Calculated properties

[PET-OMAD-S (machine-learned potential)] BaZrP2 (space group R-3m, No. 166): softest optical mode frequency at q = 0 (negative if unstable) = 96.11 cm^-1
[HSE06 hybrid DFT] Eu2PdCuP2 (space group P-6m2, No. 187): softest optical mode frequency at q = 0 (negative if unstable) = 71.77 cm^-1